Calculated properties

Task: estimate the r2SCAN result for Ba4Nb3O10 (I4/mmm).
Answer: reflectance (450 nm) 7 %, reflectance (550 nm) 1 %, reflectance (633 nm) 28 % and reflectance (650 nm) 50 %

Q: What does r2SCAN give for RaHg4F12 (Im-3m)?
A: The reflectance (450 nm) is 1 %, the reflectance (550 nm) is 1 %, the reflectance (633 nm) is 10 % and the reflectance (650 nm) is 13 %.

Q: What does r2SCAN give for Ir3Zn (Imm2)?
A: The reflectance (dip in reflectance) is 61 %.